Calculated properties

Ge3Si5 in Amm2, neutral Si interstitial, under +4.5% of biaxial strain in the (001) plane, 32-atom cell | GFN1-xTB (tight binding) | theoretical maximum gap around the Fermi energy: 0.346 eV | theoretical ε(lowest unoccupied) − ε(highest occupied): 0.000 eV
NbWSe4 in P-6m2, No. 187, Sb at the Nb position, substituted fraction x = 1/4 | GGA-PBEsol | DOS within ~0.4 eV of E_F: 0.293 states/eV per atom
PbHgTe2 in R3m, No. 160 | r2SCAN+D3(BJ) | CBM effective mass: 0.28 m_e
Ti2VCN2 in P-3m1, (10-10) surface, 7.8 Å film | PET-OMAD-S (machine-learned potential) | surface energy γ: 3.1 J/m2
hP12-WB2, neutral B vacancy (site 3 of 3), calculated in a cell of 48 atoms | GGA-PBEsol | DOS within ~0.4 eV of E_F: 0.277 states/eV per atom
α-WSi2, neutral antisite Si on the W sublattice, -3.6% biaxial (001) strain, 27-atom supercell, W-rich conditions | revTPSS (remark: doubtful: it includes the strain energy of another functional's geometry) | E_form: 5.3 eV
Ti2N2ClBr in Pmm2, No. 25, sheet, thickness of 3 layers | DFT-LDA | cleavage energy E_cl: 0.2 J/m2
Ti2Sn3Se10 in C2/m | r2SCAN+D3(BJ) | mean atomic volume: 25 Å3/atom
PtPdMg2(010) slab in C2/m, No. 12, film 4.5 angstroms in thickness | GGA-PBE | mean nearest-neighbour distance: 2.680 Å | z_max − z_min of the slab's atomic positions: 3.270 Å | shortest interatomic distance: 2.638 Å
Cu3Sn in P6_3/mmc, No. 194, neutral antisite Cu on the Sn sublattice, calculated in a cell of 24 atoms | BLYP | DOS within ~0.4 eV of E_F: 0.284 states/eV per atom
In2GaAsSb2 in Pmn2_1, No. 31, neutral antisite Sb on the As sublattice, 24-atom supercell, referenced to the pure elements | GGA-PBEsol (remark: doubtful) | E_form: 0.3 eV
NaLiH4O2Cl2 in Cmcm | SevenNet-0 (machine-learned potential) (remark: doubtful: the cell and its end members may not have kept one structure) | enthalpy of mixing ΔH_mix from the Cmcm end members LiH2OCl and NaH2OCl: 4.097 meV per atom
TiAlO3 in R3c, No. 161, neutral Ti vacancy, 40-atom supercell, referenced to the pure elements | MACE-MPA-0 (machine-learned potential) | E_form: 0.1 eV
Au(111) slab, film 21.2 angstroms in thickness | r²SCAN | work function: 5.2 eV [measured: work function = 5.3 eV (single crystal, (111) face)]
RhPb2 in I4/mcm, (101) surface, 4.4 Å film | r²SCAN | surface energy γ: 0.6 J/m2
Hf2P2S in P-3m1, No. 164, neutral S vacancy, calculated in a cell of 30 atoms | GGA-PBE | mean outward relaxation of the nearest neighbours around the defect: 0.173 Å | maximum atomic displacement in the host lattice: 0.266 Å
Cs2PdC2 in P-3m1, (11-20) surface, 11.5 Å film | HSE06@PBE | theoretical energy gap: 2.1 eV
In2O3(100) slab in C2/m, No. 12, film 6.4 angstroms in thickness | MACE-MPA-0 (machine-learned potential) | surface energy γ: 0.5 J/m2
Sb2SeTe2, sheet | GGA-PBEsol | E_vac − E_VBM: 4.9 eV
TaWS2Se2 in P3m1, No. 156, Nb at the Ta position (next to 3 S and 3 Se), substituted fraction x = 1/6 | optB88-vdW (remark: doubtful: it includes the strain energy of another functional's geometry) | substitutional energy: 0.1 eV
Ag3W in Fm-3m | GGA-PBEsol | mean atomic volume: 16 Å3/atom
SrGa4(100) slab in I4/mmm, No. 139, film 8.8 angstroms in thickness | rSCAN | work function: 4.0 eV
CsCd4P3 in R-3m, (11-20) surface, 6.5 Å film | r2SCAN+D3(BJ)-ATM | electron affinity: 3.8 eV
TaNbC in P3m1, No. 156, Pb at the Ta position, with 16.7% lead | GGA-PBEsol | DOS within ~0.4 eV of E_F: 0.369 states/eV per atom
In2AlSbAs2 in P3m1, (11-20) surface, 6.6 Å film | HSE | electron affinity: 4.4 eV
C15 TaCo2 | SCAN | DOS within ~0.4 eV of E_F: 0.917 states/eV per atom | spin polarization ratio near the Fermi energy: 18.22 % | maximum local spin moment: 1.379 Bohr magnetons
Ga3ScAl2N6 in P31m, (10-10) surface, 4.8 Å film | GGA-PBEsol | electron affinity: 4.0 eV
LiPt(11-20) slab in P-6m2, No. 187, film 6.9 angstroms in thickness | GGA-PBE | work function: 3.7 eV
TiNb2CN2(010) slab in Imm2, No. 44, film 4.3 angstroms in thickness | GGA-PBE | DOS within ~0.2 eV of E_F: 0.550 states/eV per atom
PbSnO2, sheet | r²SCAN (remark: doubtful) | electron affinity: 1.5 eV
Al3PAs2(11-20) slab in P3m1, No. 156, film 9.9 angstroms in thickness | PBE+D3 | E_vac − E_VBM: 5.4 eV
HfTiN2 in Pmmn, Pb substituting for Ti, 1 in 8 | r²SCAN | length of lattice vector a: 3.098 Å | lattice parameter b: 5.375 Å | unit cell dimension c: 5.313 Å | doped-site bond distance d_avg, averaged over the 6 nearest neighbours: 2.408 Å | ΔV/V (per-atom volumes): 4.439 %